Y<sub>7</sub>C<sub>3</sub>OI<sub>6</sub> (Pmma) was studied in r²SCAN+rVV10, where its electrons per atom (filled shells, Y 4d) equals 1.7, its band centre from the Fermi level (filled shells, Y 4d) equals -3.31 eV, its electrons per atom (filled shells, C 2p) equals 3.4, its band centre from the Fermi level (filled shells, C 2p) equals -2.12 eV, its electrons per atom (filled shells, O 2p) equals 4.8 and its band centre from the Fermi level (filled shells, O 2p) equals -5.97 eV.